DFT results

With HSE06+D3(BJ), we obtain for Cu₂TeI₅Br [P1, No. 1] a bulk modulus B of 20 GPa.
With DFT-PBEsol, we obtain for Ba₂IrPtO₆ [Fm3̄m, No. 225] (remark: not the ground state) a bulk modulus B of 151 GPa.